[B3LYP-D4/C-PCM with no outer waters] [Sb(C2H3O2)2(OH)(H2O)]⁰(aq), seesaw, singlet, ligand bound by 2 carboxyl O; ligand, in any protonation state: acetate: highest harmonic frequency = 3792 cm^-1
[B3LYP-D4/C-PCM with no outer waters] [Sc(NO3)(OH)(H2O)4]+ in water, distorted pentagonal bipyramidal, singlet, ligand bound by 2 O; ligand, in any protonation state: nitrate: highest harmonic frequency = 3847 cm^-1
[B3LYP-D4/C-PCM with no outer waters] aqueous [Sn(C6H4O7)(H2O)]²⁻, distorted seesaw, singlet, ligand bound by 1 alcohol O and 2 carboxyl O; ligand, in any protonation state: citrate: highest harmonic frequency = 3812 cm^-1